{"formula": "silicon (100) surface in the 2×1 reconstruction with one fluorine atom at each end of every dimer", "case": "etch step (*Si)SnF3 + HF(g) → *SiH + SnF4(g) (HF breaking the last Sn-Si back bond; once the site has reacted with 2 F2; Sn in place of the reacting Si atom), 1.18 nm² cell", "xc": "r²SCAN+rVV10", "remark": "not checked against measurements", "ΔE_ads prior to reaction (< 0 when bound) [eV]": -0.49}
{"formula": "thermal ALD cycle IrF₆ / purge / NH₃ / purge for Ir on Ir(211)", "case": "doses: 10 Pa for 2 s then 100 Pa for 10 s, with 5 s purges", "xc": "a mean-field microkinetic model on rev-vdW-DF2 (worse than guessing on published processes)", "remark": "this model missed its lab check; every site acts as a step edge in the model; etching; that may be false, as this functional puts deposition too far uphill", "net Ir loading per cycle at T = 100 °C [atoms/nm²]": -3.3, "net Ir loading per cycle at T = 200 °C [atoms/nm²]": -45, "net Ir loading per cycle at T = 300 °C [atoms/nm²]": -2400, "net Ir loading per cycle at T = 400 °C [atoms/nm²]": -18000}
{"formula": "Ru(PF₃)* dissociation into Ru* and PF₃* on O-precovered Ru(0001) (9.8 O/nm²)", "case": "1.02 nm² cell", "xc": "optB88-vdW//rev-vdW-DF2", "remark": "the same calculation in rev-vdW-DF2 missed its lab check on clean surfaces' barriers; the barrier may be too high, as the path starts above the reactants' lowest state; the saddle has no imaginary mode on a rigid slab; the clean surface's value is doubtful", "change in apparent activation energy relative to the clean surface, both measured from the gas phase [eV]": 1.67}
{"formula": "SiH/CoSi(100), Co/Si-terminated surface", "case": "1.17 nm² cell", "xc": "RPBE//rev-vdW-DF2", "remark": "not checked against measurements; at best metastable in rev-vdW-DF2", "mean reaction energy per adsorbate for forming the adlayer from SiH₄(g) and H₂(g), at 11.1 nm⁻² [eV]": -0.21}